Simulation summary

formula	space group	case	functional	remark	result
NiPd₄	Immm	-	PBEsol	-	calculated band gap Eg 0.00 eV
Ag₂AuF₆Ga	C2/m	-	LDA	doubtful	mh* (harmonic average over directions) 1.779 m_e
AlRuTa	I4mm	-	r2SCAN	-	basal-plane ρe-ph at 300 K 35.95 μΩ cm; phonon resistivity ρph parallel to c at T = 300 K 20.33 μΩ cm; λe-ph 0.204; electron MFP at 300 K 9.305 nm
Mo₂Se₆W	Cm	P = 1.5 GPa	r²SCAN+D3(BJ)	-	min. optical phonon freq. at Γ (imag. as negative) 118.1 cm-1
CaMg₂NSb	P4/mmm	-	MS2	-	cell volume per atom 18.4 Å³ per atom
titanium(IV) nitride	R-3m	cell parameters taken from Zr₃N₄	r2SCAN	without LO-TO splitting	maximum zone-center phonon frequency (no LO-TO splitting) 546 cm-1
AsIn₃P₂	Imm2	-	PBEsol	-	bulk modulus 63 GPa
LiPtTiTl	F-43m	-	r2SCAN	-	heat of formation -0.52 eV/atom